compound, system, functional, remark, Li 1s binding energy minus that of lithium substituting for hafnium in charge state -3 [eV]
monoclinic HfO2, "La_Hf–Li_i, charge 0, atom: Li with 4 O at 1.82 to 1.99 Å and 4 Hf at 2.50 to 2.82 Å, part of the defect", HSE06 ΔSCF on r2SCAN geometries, "such values missed their lab check, which had only other elements", 0.77